With r2SCAN + Boltzmann transport with a constant mean free path, we obtain for CrB-type calcium monosilicide (relaxed using the r2SCAN functional, c the shortest axis and b the longest) (remark: this method missed its lab check; the mean Hall coefficient's sign depends on the scattering that is assumed; the bands' parts of the mean Hall coefficient nearly cancel, so unequal scattering could change even its sign; so anisotropic that a polycrystal's value can lie far from the mean) an ordinary weak-field Hall coefficient at 295 K (negative if electron-like) (field along a) of -14.0 ×10⁻¹⁰ m³/C, an ordinary weak-field Hall coefficient at 295 K (negative if electron-like) (field along b) of 6.89 ×10⁻¹⁰ m³/C, an ordinary weak-field Hall coefficient at 295 K (negative if electron-like) (field along c) of -0.987 ×10⁻¹⁰ m³/C and an ordinary weak-field Hall coefficient at 295 K (negative if electron-like) (averaged over directions) of -2.68 ×10⁻¹⁰ m³/C.